Calculated properties

According to r²SCAN on r²SCAN+rVV10 geometries, a surface N atom (bonded to 3 Ti, and to Zr of the adsorbate; level with the adsorbate-free surface's top heavy atom) beside the adsorbed product of the step N-H* + Zr(NMe2)4 → N-Zr(NMe2)3* + HNMe2 on TiN(111) with NH adsorbed at 100% of the lattice positions that the next N atoms would occupy (coverage 1.08 per nm²) (remark: an idealized termination; the product may have lower forms) has a Bader charge of N (ground state) of -1.56 e and a Bader charge of N (with the core hole, counting its charge) of -1.36 e.

At the DD-PBE0 on HSE06 geometries level, a calcium–oxygen defect pair (Ca_{Al}–O_{N}) in wurtzite AlN (charge +1, spin 1/2, about C1 symmetry, nucleus: Al with 4 N at 1.85 to 1.90 Å, 1.9 Å from the atom with the most spin) shows a quadrupole coupling eQVzz/h of ²⁷Al of 6.14 MHz and a net spin on the atom (in its Voronoi cell) of -0.004 electrons.

According to r²SCAN+rVV10, a neutral O atom on As's site in clean GaAs(001)-c(4×4)β (1.28 nm² cell) (remark: this method missed its lab check; includes a rearrangement of the surface; the dopant has lost some of that site's bonds) has a segregation energy from the eighth atomic layer to the top atomic layer (negative if favourable) of 0.14 eV, a segregation energy from the eighth atomic layer to the second atomic layer (a fourfold site next to two anions) (negative if favourable) of -0.65 eV, a segregation energy from the eighth atomic layer to the second atomic layer (a threefold site next to one anion) (negative if favourable) of -1.15 eV and a segregation energy from the eighth atomic layer to the sixth atomic layer (negative if favourable) of -0.08 eV.

According to r2SCAN, an O atom (neighbours Ga at 1.84 Å (which has 4 O), Ga at 1.91 Å (5 O), Ga at 1.93 Å (3 O); 2.57 Å from the defect) at an O vacancy with one H 2.4 Å away (charge 0; as H on metal; the missing O was bonded to 2 In and 1 Ga; the metals nearest to the vacant site are Ga at 1.7 Å, In at 2.0 Å, In at 2.6 Å, In at 3.1 Å and Ga at 3.5 Å) in In-Ga-O in the amorphous phase (In:Ga at. ratio 1:2) (remark: a learned potential made the glass; this form is never the stable one in HSE06) has a net s spin on the atom (in its PAW sphere) of 0.007 electrons and a net p spin on the atom (in its PAW sphere) of 0.046 electrons.

According to r2SCAN, vanadium at the Σ9 (114)[1-10] symmetric tilt grain boundary in bcc molybdenum (one solute atom per 0.84 nm²) (remark: this method missed its lab check) has a segregation energy from a substitutional site in bulk Mo (negative if bound) (most stable site) of -0.12 eV.

At the r2SCAN level, a Zn atom (bonded to 4 O; 3.58 Å from the defect) at interstitial H (charge -1; as H on metal; nearest metals In at 1.9 Å, In at 2.0 Å, Zn at 2.7 Å, In at 3.2 Å and In at 3.4 Å) in amorphous In-Zn oxide (In:Zn = 5:1) (remark: not checked against measurements; a learned potential made the glass; usually not the lowest form at this charge; without the cell's charged background, about 0.2 eV higher per unit of positive charge; with the core hole its sign may differ) shows an initial-state Zn 1s binding-energy shift (relative to its element's mean in the defect-free film) of 0.32 eV and an initial-state Zn 1s binding-energy shift (relative to the same atom without the defect) of -0.02 eV.

At the r²SCAN with a full core hole level, an O atom (neighbours In at 2.04 Å (which has 4 O), In at 2.10 Å (5 O), In at 2.34 Å (5 O), In at 2.47 Å (6 O); 2.39 Å from the defect) at an O vacancy (charge +2; the missing O was bonded to 3 In and 1 Zn; nearest metals In at 2.3 Å, In at 2.3 Å, In at 2.6 Å, Zn at 2.7 Å and In at 3.3 Å) in In-Zn-O in the amorphous phase (In:Zn at. ratio 2:1) (1 eV broadening, energy scale calibrated to ZnO's measured peak) (remark: not checked against measurements; a learned potential made the glass; includes a lasting rearrangement of the glass) shows a peak cross-section of the O K-edge absorption (1st of 3 peaks) of 1.23 Mb, a peak cross-section of the O K-edge absorption (2nd of 3 peaks) of 0.66 Mb and a peak cross-section of the O K-edge absorption (3rd of 3 peaks) of 0.47 Mb.

According to PBEsol, polar orthorhombic ZrO2 (space group 29) with cation-site Sr at 6.25% and compensating O vacancies on 3.12% of the O sublattice (clamped to the polar phase's (001) plane at -2% biaxial strain, in its own lowest orientation, one quasi-random Zr30Sr2O62 cell) (remark: not checked against measurements) has an energy relative to the polar Pca21 film of -22.8 meV per formula unit.